Computed values

Mg<sub>3</sub>AuAg<sub>2</sub>(101) (space group P4/mmm) (9.3 Å slab) was studied in optB86b-vdW, where its electronic density of states near the Fermi level (within about 0.2 eV) equals 0.362 states/eV per atom.
Within hybrid DFT (HSE06), a thin film exposing the (010) face of RuIrCo<sub>3</sub> (slab thickness of about 7 Å, indexed in the ordered cell, Co atoms nearest the surface replaced with Mn) is found to have an electronic density of states near the Fermi level (within about 0.2 eV) of 0.459 states/eV per atom, a spin polarisation of the electronic states near the Fermi level of -0.74 % and a largest single-site spin moment (m<sub>max</sub>) of 4.201 μB.
A thin film exposing the (001) face of TiNiAl<sub>2</sub> (slab thickness of about 12 Å, indexed in the ordered cell, Al atoms nearest the surface replaced with Ge) was studied in DFT (r2SCAN), where its electronic density of states near the Fermi level (within about 0.2 eV) equals 0.698 states/eV per atom.
A thin film exposing the (11-20) face of CuCoS<sub>2</sub> (slab thickness of about 12 Å, indexed in the ordered cell, Co atoms nearest the surface replaced with Zn) was studied in DFT-PBEsol, where its electronic density of states near the Fermi level (within about 0.2 eV) equals 0.489 states/eV per atom.
The (001) surface of PdAg2 (space group Pnma) (18.1 Å film) was studied in DFT (LDA), where its electronic density of states near the Fermi level (within about 0.2 eV) equals 0.349 states/eV per atom.
A (10-10) film of InBiO2 (about 9 Å thick (on the ordered crystal's own axes), with Au for the outermost Bi) was studied in DFT-PBEsol (remark: doubtful), where its electronic density of states near the Fermi level (within about 0.2 eV) equals 0.162 states/eV per atom.
Within hybrid DFT (HSE06), a thin film exposing the (010) face of Ca<sub>3</sub>YZr<sub>2</sub>N<sub>6</sub> (t<sub>film</sub> ≈ 10 Å, surface ∥ parent {11-20}_hex, Mg replacing the outermost Ca) is found to have an electronic density of states near the Fermi level (within about 0.2 eV) of 0.366 states/eV per atom.
SrRu<sub>2</sub>GeAs(100) (space group I4mm) (4.2 Å slab) was studied in hybrid DFT (HSE06), where its electronic density of states near the Fermi level (within about 0.2 eV) equals 0.720 states/eV per atom.
SrMgPdAg(11-20) (space group R3m) (4.6 Å slab) was studied in hybrid DFT (HSE06), where its electronic density of states near the Fermi level (within about 0.2 eV) equals 0.341 states/eV per atom.
Within r2SCAN+D3(BJ), K<sub>2</sub>IrO<sub>4</sub>(001) (space group C2/m) (11.6 Å slab) is found to have an electronic density of states near the Fermi level (within about 0.2 eV) of 0.378 states/eV per atom, a spin polarisation of the electronic states near the Fermi level of 98.16 % and a largest single-site spin moment (m<sub>max</sub>) of 0.402 μB.
RhPtGe<sub>2</sub> (space group Pmn2<sub>1</sub>) was studied in rev-vdW-DF2, where its electronic density of states near the Fermi level (within about 0.2 eV) equals 0.187 states/eV per atom.
Within DFT-PBEsol, the (010) surface of MnFe2Ga (space group Immm) (8.0 Å film) is found to have an electronic density of states near the Fermi level (within about 0.2 eV) of 0.963 states/eV per atom, a spin polarisation of the electronic states near the Fermi level of -13.39 % and a largest single-site spin moment (m<sub>max</sub>) of 3.436 μB.